When SrNbO3 in No. 62 is calculated with r2SCAN, the crystal density is 5.80 g/cm^3, the decomposition energy ΔEd (compound minus competing phases) is -1 meV/atom, the cohesive energy per atom is 6.43 eV/atom and the total density of states (TDOS) at EF is 0.26 per eV per atom.
We ran r²SCAN+rVV10 on HoCuSeS in P3m1 and found that its crystal density is 6.65 g/cm^3 and its decomposition energy ΔEd (compound minus competing phases) is 6 meV/atom.
When Mg3CdS4 in No. 221 is calculated with r²SCAN+rVV10, the crystal density is 3.56 g/cm^3, the decomposition energy ΔEd (compound minus competing phases) is 34 meV/atom and the cohesive energy per atom is 3.82 eV/atom.
When ScGe3 in No. 63 is calculated with r²SCAN+rVV10, the crystal density is 5.97 g/cm^3, the decomposition energy ΔEd (compound minus competing phases) is 40 meV/atom, the cohesive energy per atom is 4.52 eV/atom and the total density of states (TDOS) at EF is 0.31 per eV per atom.